At the r2SCAN level, Mg2Ag3Zn2 (C2/m) shows an unscreened Drude ħω_p of 7.50 eV, a minimum Drude plasma frequency over polarization directions of 7.30 eV, a lowest plasmon frequency of 9.07 eV, a plasmonic FOM (−Re ε/Im ε) at 633 nm of 0.62, a solar absorptance of an opaque sample of 23 % and a fraction of daylight transmitted by a 10-nm-thick film of 22 %.
According to r2SCAN, Fe4Rh15Ir (P4/mmm) has a Fe spin moment magnitude (with SOC) of 3.37 μB.
According to r2SCAN+rVV10 shifted to the HSE06 gap, RbAgCu2I4 (I222) has an E_onset (direct absorption, α = 1/μm) of 3.88 eV, a calculated offset of the absorption onset above the band gap of 0.44 eV, an E_onset (direct absorption, α = 10/μm) of 3.96 eV, a linear absorption coefficient (direct transitions, 589 nm) of 0.00 per μm and a limiting efficiency of a 0.5-micrometre-thick solar cell based on the direct absorption spectrum of 0.1 %.
At the r2SCAN level, benjaminite Ag3Bi7S12 shows an electron mass parallel to the b-axis of 0.16 m0, an electron m* at 5° relative to the a axis of 0.75 m0 and an effective electron mass at 5° to the ab-plane normal of 2.4 m0.
At the r2SCAN level, ZrNbIn2 (P4/mmm) shows a worst-axis resistivity scaling figure of merit ρ_0 × λ of 16.0 ×10⁻¹⁶ Ω m².
At the r2SCAN+U level, NaWO3 (Pm-3m) (remark: metallic, and in good metals electrons carry most of the heat) shows a Pugh's ductility index (B/G) of 2.00, a longitudinal speed of sound of 7.05 km s⁻¹, a transverse speed of sound of 3.86 km s⁻¹, an average sound speed v_avg of 4.31 km s⁻¹, a Debye temperature T_D of 564 K and a minimal lattice thermal conductivity (k_min) of 1.6 W m-1 K-1.
At the r2SCAN level, Zr3GaN (Cmcm) shows a reflectance at 450 nm of 45 %, a reflectance at 550 nm of 46 %, a reflectance at 633 nm of 50 % and a reflectance at 650 nm of 50 %.
According to r2SCAN+rVV10, KHgRhCl6 (P-31c) has a mean atoms-in-molecules (AIM) basin volume for K of 21.4 Å3, a mean atoms-in-molecules (AIM) basin volume for Hg of 20.5 Å3, a mean atoms-in-molecules (AIM) basin volume for Rh of 13.1 Å3 and a mean atoms-in-molecules (AIM) basin volume for Cl of 30.7 Å3.
At the r2SCAN level, SrCaLaBiO6 (P-4n2) shows a mass density of 6.39 g cm⁻³.
At the r2SCAN+U level, YCrTiO6 (Cc) shows a mean atomic spin moment of chromium including its induced spin density of 1 μB.
According to r2SCAN, Y2Pd3GaSi4 (P-4m2) has a per-atom electron population of the occupied Y(4d) states of 2.1, an Y 4d-band center vs. E_F (occupied states) of -2.83 eV, a per-atom electron population of the occupied Pd(4d) states of 9.2, a Pd 4d-band center vs. E_F (occupied states) of -4.42 eV, a per-atom electron population of the occupied Ga(4s) states of 1.0 and a Ga 4s-band center vs. E_F (occupied states) of -8.00 eV.
At the r2SCAN+rVV10 level, GeAs (R3m) shows an interband absorption edge of 1.80 eV, a solar absorptance of an opaque sample of 62 %, a fraction of daylight transmitted by a 10-nm-thick film of 41 %, an energy width ΔE of the hyperbolic window of 0.00 eV and an interband ε_2 averaged over 800–2500 nm of 0.28.
At the r2SCAN+rVV10 level, Tl2ScSbTe4 (P2/m) shows a m_h* (10° from c*) of 0.18 m0, a m_h* (∥ b) of 0.33 m0 and a hole effective mass m_h* at 10° from [100] of 0.37 m0.
According to r2SCAN, Sc6Os7Al16 (Fm-3m) has a calculated energy gap of 0.0 eV.
At the r2SCAN+rVV10 level, PuCl5F (Imm2) shows a magnetic moment of 0.5 Bohr magnetons per atom.
At the r2SCAN level, La2Pd3PtP4 (P-4m2) shows a La 5d PDOS at E_F (states/eV/La atom) of 0.26, a La 4f PDOS at E_F (states/eV/La atom) of 0.073, a Pd 4d PDOS at E_F (states/eV/Pd atom) of 0.21, a Pt 5d PDOS at E_F (states/eV/Pt atom) of 0.34 and a P 3p PDOS at E_F (states/eV/P atom) of 0.27.